Computed values

We ran r2SCAN meta-GGA on Al8Mn4Er (I4/mmm) and found that its net moment without 4f moments is 0.00 μB per formula unit. When Fe2Er3Ge3 (Cmcm) is calculated with r2SCAN meta-GGA, the net moment without 4f moments is 0.00 μB per formula unit. When PuNdRb2Te4 (P2/m) is calculated with r2SCAN+rVV10, the net moment without 4f moments is 0.00 μB per formula unit. We ran r2SCAN meta-GGA on TbCoSn2 (P-1) and found that its net moment without 4f moments is 0.00 μB per formula unit. We ran r2SCAN+U on TbNiSO7H3 (P212121) and found that its net moment without 4f moments is 2 μB per formula unit and its magnetisation without 4f moments is 0.17 T. When double perovskite IrPr2NaO6 is calculated with r2SCAN meta-GGA, the net moment without 4f moments is 0.00 μB per formula unit. We ran r2SCAN+U on CrNdTeO6 (P-31c) and found that its net moment without 4f moments is 0.00 μB per formula unit. We ran r2SCAN+rVV10 on PuErI6 (R-3) and found that its net moment without 4f moments is 0.00 μB per formula unit. We ran r2SCAN+U on UPmBa2O6 (Fm-3m) and found that its net moment without 4f moments is 0.00 μB per formula unit. We ran r2SCAN+rVV10 on Cs3Er2NpS6 (C2/m) and found that its net moment without 4f moments is 0.00 μB per formula unit. We ran r2SCAN+rVV10 on PaDy3K3S8 (R-3m) and found that its net moment without 4f moments is 0.00 μB per formula unit. We ran r2SCAN+U on BaNd2NiO5 (Immm) and found that its net moment without 4f moments is 0.00 μB per formula unit.